First-principles data

PBEsol predicts that CsPb2F5 [I4/mmm] has an energy of formation of -2.4 eV/atom.
r2SCAN predicts that Ir$_4$Bi$_3$AsS$_4$ [R3] has an energy of formation of -0.4 eV/atom.
PBEsol predicts that V$_2$Mo$_3$Cr$_4$ [P$\bar{3}$m1] has an energy of formation of 0.0 eV/atom.
HSE06 gives CoPTe [P2$_1$/c] (remark: doubtful: it includes the strain energy of another functional's geometry) an energy of formation of -0.3 eV/atom.